Calculated properties

When BaCaCoF6 (P-31c, trigonal) is calculated with r2SCAN+U shifted to the HSE06 gap, the refractive index perpendicular to the c axis at 589 nm is 1.46 and the refractive index nc at 589 nm is 1.45.
When Zr6ZnGa5 (Immm) is calculated with r²SCAN, the mean Bader atomic volume of zirconium is 16.5 Å3, the mean Bader atomic volume of zinc is 18.9 Å3 and the mean Bader atomic volume of gallium is 21.0 Å3.